Computed values

ScMgZr (P4/nmm) by r²SCAN → Mg–Mg nearest-neighbor distance 3.11 Å, distance between the nearest scandium and zirconium atoms 3.14 Å
CsNa3Hg4F12 (Im-3) by r²SCAN → average volume per atom 16 Å3/atom
InCaTe2 (P4/mmm, no. 123) by r2SCAN+rVV10 → calculated band gap 0.0 eV
CsH5P2O8 (P21/c, no. 14) by r²SCAN → occupation n_5p per Cs atom 6.0, Cs 5p-band center vs. VBM (occupied states) -5.43 eV, occupation n_1s per H atom 0.4, H 1s-band center vs. VBM (occupied states) -7.28 eV, occupation n_3p per P atom 1.1, P 3p-band center vs. VBM (occupied states) -5.13 eV